Simulation summary

compound & case & theory & remark & lower-bound estimate of lg[R(O-covered W)/R(SiOCH)], T = 150 °C & lower-bound estimate of lg[R(O-covered W)/R(SiOCH)], T = 250 °C & lower-bound estimate of lg[R(O-covered W)/R(SiOCH)], T = 350 °C & upper bound on log10 of the O/W-to-SiOCH uptake rate ratio (150 °C) & upper bound on log10 of the O/W-to-SiOCH uptake rate ratio (250 °C) & upper bound on log10 of the O/W-to-SiOCH uptake rate ratio (350 °C) \\
\hline
W(110), with half a layer of O in threefold hollows (2×1) versus methylated amorphous SiO2 (a model of SiOCH), with 2.8 Si-CH3 and 1.4 OH per nm² & initial uptake of bis(ethylcyclopentadienyl)ruthenium with no inhibitor, precursor pressure of 10 Pa & transition-state theory on rev-vdW-DF2//r2SCAN+rVV10 (no better than guessing on published processes) & this method missed its lab check on sticking probabilities; first steps on ideal surfaces, not a film's selectivity; one patch of a glass that a learned potential made; the limits are for a further step that takes 1 s or no time; the slab may have a lower form; this approach missed its lab check on selectivity; uptake on O-covered W may be too high; uptake on SiOCH may be too high & 17.7 & 15.7 & 12.6 & 21.9 & 17.1 & 13.8 \\